Simulation summary

Crystal, Symmetry, System, Method, Remark, Result
a-HfO₂ slab with 6.7 surface OH per nm², -, "reaction O-H* + Hf(NMe2)4 → O-Hf(NMe2)3* + HNMe2 (Hf(NMe2)4 = tetrakis(dimethylamido)hafnium) at a full inhibitor layer of aniline (bound by aniline + OH* → C6H6N* + H2O; 4.2 per nm²), less one molecule per cell,, 1.19 nm² supercell", r²SCAN+rVV10, "a surface atom is drawn up, over an unknown barrier; an unconfirmed saddle; one patch of a glass that a learned potential made", Bader charge on the reacting O atom in the transition state -1.30 e; Bader charge on the reacting H atom in the transition state 0.58 e; Bader charge on the reacting Hf atom in the transition state 2.45 e; Bader charge on the reacting N atom in the transition state -1.27 e
NiAl, Pm3̄m, "under uniaxial tension along [111], all other stress components relaxed", r²SCAN, past the first instability in r2SCAN, volume change at 15% tensile strain 8.4 %; volume change at 17.5% tensile strain 9.6 %; volume change at 20% tensile strain 10.9 %; volume change at 22.5% tensile strain 12.1 %; volume change at 25% tensile strain 13.3 %; volume change at 27.5% tensile strain 14.6 %
a Si dangling bond (backed by three C) near the interface of SiO2 on the polar faces of 4H-SiC, -, "0.8 Å into the 4H-SiC from interface 1, the Si face, (0001), of 4H-SiC against SiO2, total charge +1, reaction: Si-H + H in a bond of the channel → bare Si + H2", r²SCAN + harmonic transition-state theory, one path at one site in one model; the H2 is bound to the site; only H's modes are counted; no tunnelling; the same calculation in HSE06 missed its lab check, forward H/D kinetic isotope effect at 125 °C 2.8; forward H/D kinetic isotope effect at 400 °C 2.0; H/D KIE for the reverse step at 125 °C 1.9; H/D KIE for the reverse step at 400 °C 1.8
β-Si3N4(0001) with 6.0 F and 6.0 NH per nm², -, "etch step (*N)2SiF2 + HF(g) → (*N)SiF3 + *NH (HF breaking the Si-N back bond; once the site has reacted with 1 HF; the site also has a dative bond to *NH2), 1.50 nm² cell", HSE06-D3(BJ)//r²SCAN+rVV10, r2SCAN+rVV10 missed its lab check on barriers; other bonds change too, reverse activation energy 2.23 eV
pristine (112̄0) facet of AlN, -, "reaction GaCl(g) → GaCl* (adsorption of a growth species), 1.07 nm² supercell", r²SCAN+rVV10, -, "change in the cell's outward dipole (with the molecule adsorbed, from the slab before adsorption) -0.03 e Å"
"amorphous multicomponent oxide with In, Ga and Zn cations in a mole ratio of 1:3:2", -, "Ga atom (neighbours O at 1.82, 1.84 and 1.88 Å; nearest metal Ga at 2.85 Å; 1.9 Å from the defect) with the most spin in its sphere at an O vacancy (charge +1; the missing O was bonded to 3 Ga; nearest metals Ga at 1.7 Å, Ga at 1.9 Å, Ga at 2.2 Å, Ga at 3.4 Å and Ga at 3.5 Å)", LAK on r²SCAN geometries, not checked against measurements; a learned potential made the glass; the isotropic part lacks core polarization; this form is never the stable one in HSE06, "isotropic component of the ⁶⁹Ga hyperfine coupling tensor 1485 MHz; principal hyperfine parameter A_ii(⁶⁹Ga), smallest by absolute value 1415 MHz; principal ⁶⁹Ga HFCC (middle in magnitude) 1419 MHz; principal value of A(⁶⁹Ga) with the largest magnitude 1622 MHz"
amorphous InGaZnO₄ with an areal OH density of 6.9 groups/nm², -, "reaction O-H* + O-Si(SiCl3)Cl2* → (O)2Si(SiCl3)Cl* + HCl (later ligand exchange; following O-H* + Si2Cl6 → O-Si(SiCl3)Cl2* + HCl; the grafted Si is bonded to one O of the surface; SiCl3 = trichlorosilyl), 1.16 nm² surface cell", transition-state theory on HSE06-D3(BJ)//r²SCAN+rVV10, r2SCAN+rVV10 missed its lab check on barriers; may be largely strain; one patch of a glass that a learned potential made, log10[k(100 °C)/s⁻¹] 7.7; log10[k(200 °C)/s⁻¹] 8.7; log10[k(300 °C)/s⁻¹] 9.4; log10[k(400 °C)/s⁻¹] 9.9
an isolated pair of neutral Sb and Ir atoms, -, "lowest electronic state found, relative to the separate atoms", scalar-relativistic r²SCAN, not checked against measurements, interatomic potential energy U(r) at r = 0.9 Å 491.6 eV; interatomic potential energy U(r) at r = 1 Å 311.3 eV
Si-O bond breaking by H₂F₃⁻(aq) in SiO₂ modeled as a Si(OSiH₃)(OH)₂-OSiH₃ cluster, -, "3 extra explicit H2O, [etchant] = 1 M, associative pathway", ωB97M-V/SMD//B3LYP-D4, this method missed its lab check, "activation free energy at 25 °C (largest rise from the reactants or any earlier minimum) 48.3 kJ/mol; log10 k (Eyring, per bond, k in s⁻¹, 25 °C, 1 M etchant) 4.3; log k_2 (Eyring, per bond, k_2 in M⁻¹ s⁻¹, 25 °C, infinite dilution) 4.3"
the gas-phase dissociation CuCl(NCMe) → Cu(NCMe) + Cl, -, NCMe: acetonitrile, CCSD(T)//ωB97X-D3(BJ), not checked against measurements, bond dissociation energy at 0 K 5.19 eV
bare Ru(0001), -, "tetrakis(dimethylamido)hafnium adsorbed, 1.01 nm² cell", transition-state theory on optB88-vdW//r²SCAN+rVV10, not checked against measurements; crowded by its periodic images, activation energy of non-dissociative desorption at 250 °C (Arrhenius) 3.20 eV; base-10 logarithm of the rate constant for desorption of the intact molecule in s⁻¹ at 150 °C -14.5; base-10 logarithm of the rate constant for desorption of the intact molecule in s⁻¹ at 250 °C -7.2; base-10 logarithm of the rate constant for desorption of the intact molecule in s⁻¹ at 350 °C -2.3; base-10 logarithm of the rate constant for desorption of the intact molecule in s⁻¹ at 450 °C 1.3
Si-I, -, "Rh substitutional (Rh(Si)), charge 0, spin 1/2, about C3v symmetry, nucleus: Si with 4 Si at 2.35 to 2.36 Å, 5.88 Å from the atom with the most spin, mean of 3 alike", r²SCAN on HSE06 geometries, sensitive to the k-mesh; the isotropic part lacks core polarization, ²⁹Si isotropic hyperfine coupling constant -8.58 MHz; anisotropic ²⁹Si hyperfine constant b (A∥ = a + 2b) -1.36 MHz
4H-SiC, -, "substitutional Ta impurity at the Si site (Ta(Si)), Si(k) site, total magnetization 0 μ_B (q = +1) and 1 μ_B (q = 0)", HSE06, such values missed their lab check, "E_rel (q = +1, from the q = 0 geometry) 0.38 eV; HR factor, q = +1, starting at the q = 0 geometry 10; effective phonon energy ħΩ in charge state +1, along the +1/0 configuration coordinate 30 meV; E_rel (q = 0, from the q = +1 geometry) 0.33 eV; HR factor, q = 0, starting at the q = +1 geometry 9.5; effective phonon energy ħΩ in charge state 0, along the +1/0 configuration coordinate 28 meV"
bare Cu(111), -, "reaction Ru(dmbd)(CO)3 → Ru(CO)3* + dmbd* (Ru(dmbd)(CO)3 = tricarbonyl(2,3-dimethylbutadiene)ruthenium) at a full inhibitor layer of ethanol (bound by EtOH → C2H5O* + ½ H2; 4.7 per nm²), less one molecule per cell,, 1.48 nm² cell", rev-vdW-DF2//r²SCAN+rVV10, "not checked against measurements; from a constrained structure, not a true saddle; the inhibitors move aside, over an unknown barrier", E_TS − E(separated reactants) 0.18 eV; barrier height measured from the adsorbed state 0.73 eV
bare W(110), -, "reaction Si(nBu)(OH)3 → Si(nBu)(OH)2* + OH* (Si(nBu)(OH)3 = butyltrihydroxysilane), 1.13 nm² cell, gas at 10 Pa", transition-state theory on optB88-vdW//r²SCAN+rVV10, "r2SCAN+rVV10 missed its lab check on sticking probabilities; the adsorbed molecule has a nearly broken bond; the product can fall back, so it assumes a further step that takes 1 s", "log10 of the net rate per site in s⁻¹ at 150 °C, ignoring competing reactions 4.3; log10 of the net rate per site in s⁻¹ at 250 °C, ignoring competing reactions 4.3; log10 of the net rate per site in s⁻¹ at 350 °C, ignoring competing reactions 2.5; log10 of the net rate per site in s⁻¹ at 450 °C, ignoring competing reactions 0.0"
L12 LuPt₃, Pm3̄m, crystal structure from r2SCAN, r²SCAN + SOC, -, ρ₀λ product (constant mean free path approximation) 11.2 ×10⁻¹⁶ Ω m²